{"compound": "orthorhombic Li3S4Sb", "space_group": "Pmn2_1, No. 31", "method": "DD-r²SCANH with spin-orbit coupling", "calculated energy band gap [eV]": 4.21}
{"compound": "trigonal Ir4MgRh4", "space_group": "P-3m1, No. 164", "method": "r2SCAN meta-GGA", "E_hull (compound itself excluded from the hull) [meV/atom]": 3, "total DOS at the Fermi energy [per eV per atom]": 0.83}
{"compound": "K2BeSe2", "space_group": "Ibam", "method": "r²SCAN, of the electrons alone", "birefringence Δn": 0.134, "n": 1.948}
{"compound": "PbF3", "space_group": "R-3", "method": "DFT (PBEsol)", "mean atomic volume [Å3/atom]": 21.3}
{"compound": "tetragonal Te2Tl", "space_group": "I4/mmm, No. 139", "method": "r²SCAN+rVV10", "ρ [g/cm³]": 6.99, "E_hull (compound itself excluded from the hull) [meV/atom]": 64, "cohesive energy [eV/atom]": 2.58, "total DOS at the Fermi energy [per eV per atom]": 0.32}
{"compound": "tetragonal BeCu3P2", "space_group": "P-4m2, No. 115", "method": "linear response in r²SCAN", "λ_e-ph": 0.42}
{"compound": "ZnZrTe", "space_group": "P4/nmm", "method": "r²SCAN+D4", "mean atomic volume [Å3/atom]": 21.8}
{"compound": "rhombohedral As2Cu4K", "space_group": "R-3m, No. 166", "method": "r2SCAN meta-GGA", "mean atomic volume [Å3/atom]": 17.8}